{"compound": "cubic W(311) surface", "space_group": "Im-3m, No. 229", "system": "non-reconstructed, misoriented from the (211) plane", "expt.": "work function = 4.5 eV (bcc, single crystal, (311) face, probe-hole field emission microscopy)", "method": "LDA on rescaled PBEsol geometries", "remark": "not checked against measurements", "workfunction [eV]": 4.38}